Calculated properties

tetragonal K2ZnCl2F2 (I4/mmm) by r2SCAN with spin–orbit coupling => magnitude of the valence-band spin splitting 0.00 meV, coefficient α of the SOC-induced valence-band spin splitting 0.00 eV Å, conduction band spin-splitting energy 0.00 meV, CB spin-splitting coefficient α 0.00 eV Å
Na3CuSe2 (R-3c) by r2SCAN with spin–orbit coupling => magnitude of the valence-band spin splitting 0.00 meV, coefficient α of the SOC-induced valence-band spin splitting 0.00 eV Å, conduction band spin-splitting energy 0.00 meV, CB spin-splitting coefficient α 0.00 eV Å
SrAg2SiSe2S2 (C2) by r2SCAN with spin–orbit coupling => magnitude of the valence-band spin splitting 0.00 meV, coefficient α of the SOC-induced valence-band spin splitting 0.06 eV Å, conduction band spin-splitting energy 0.00 meV, CB spin-splitting coefficient α 0.05 eV Å
RaPb4Se5 (Immm) by r2SCAN with spin–orbit coupling => magnitude of the valence-band spin splitting 0.00 meV, coefficient α of the SOC-induced valence-band spin splitting 0.00 eV Å, conduction band spin-splitting energy 0.00 meV, CB spin-splitting coefficient α 0.00 eV Å
monoclinic barium antimonide (Ba2Sb3) (P2_1/c) by r2SCAN with spin–orbit coupling => magnitude of the valence-band spin splitting 0.00 meV, coefficient α of the SOC-induced valence-band spin splitting 0.00 eV Å, conduction band spin-splitting energy 0.00 meV, CB spin-splitting coefficient α 0.00 eV Å
orthorhombic SiH2Se (Pnna) by r2SCAN with spin–orbit coupling => magnitude of the valence-band spin splitting 0.00 meV, coefficient α of the SOC-induced valence-band spin splitting 0.00 eV Å, conduction band spin-splitting energy 0.00 meV, CB spin-splitting coefficient α 0.00 eV Å
triclinic C6H6BrCdNO3 (P-1) by r2SCAN with spin–orbit coupling => magnitude of the valence-band spin splitting 0.00 meV, coefficient α of the SOC-induced valence-band spin splitting 0.00 eV Å, conduction band spin-splitting energy 0.00 meV, CB spin-splitting coefficient α 0.00 eV Å
monoclinic C26H36N2O10Zn (C2) by r2SCAN with spin–orbit coupling => magnitude of the valence-band spin splitting 0.00 meV, conduction band spin-splitting energy 0.00 meV
trigonal RbY(SeO4)2 (P-3) by r2SCAN with spin–orbit coupling => magnitude of the valence-band spin splitting 0.00 meV, coefficient α of the SOC-induced valence-band spin splitting 0.00 eV Å, conduction band spin-splitting energy 0.00 meV, CB spin-splitting coefficient α 0.00 eV Å
SbF3 (C2/m) by r2SCAN with spin–orbit coupling => magnitude of the valence-band spin splitting 0.00 meV, coefficient α of the SOC-induced valence-band spin splitting 0.00 eV Å, conduction band spin-splitting energy 0.00 meV, CB spin-splitting coefficient α 0.00 eV Å
orthorhombic Cs(NH3)NH2 (Pnma) by r2SCAN with spin–orbit coupling => magnitude of the valence-band spin splitting 0.00 meV, coefficient α of the SOC-induced valence-band spin splitting 0.00 eV Å, conduction band spin-splitting energy 0.00 meV, CB spin-splitting coefficient α 0.00 eV Å
monoclinic ordered Rb1.5Na0.5TlCl3 (C2/m) by r2SCAN with spin–orbit coupling => magnitude of the valence-band spin splitting 0.00 meV, coefficient α of the SOC-induced valence-band spin splitting 0.00 eV Å, conduction band spin-splitting energy 0.00 meV, CB spin-splitting coefficient α 0.00 eV Å
tetragonal yttrium silver molybdenum oxide (YAgMo2O8) (I-4m2) by r2SCAN with spin–orbit coupling => magnitude of the valence-band spin splitting 0.00 meV, conduction band spin-splitting energy 0.00 meV
triclinic C18H15ClN4O2 (P-1) by r2SCAN with spin–orbit coupling => magnitude of the valence-band spin splitting 0.00 meV, coefficient α of the SOC-induced valence-band spin splitting 0.00 eV Å, conduction band spin-splitting energy 0.00 meV, CB spin-splitting coefficient α 0.00 eV Å
triclinic C22H22N2O6 (P-1) by r2SCAN with spin–orbit coupling => magnitude of the valence-band spin splitting 0.00 meV, coefficient α of the SOC-induced valence-band spin splitting 0.00 eV Å, conduction band spin-splitting energy 0.00 meV, CB spin-splitting coefficient α 0.00 eV Å
C12H7Br3O (P-1) by r2SCAN with spin–orbit coupling => magnitude of the valence-band spin splitting 0.00 meV, coefficient α of the SOC-induced valence-band spin splitting 0.00 eV Å, conduction band spin-splitting energy 0.00 meV, CB spin-splitting coefficient α 0.00 eV Å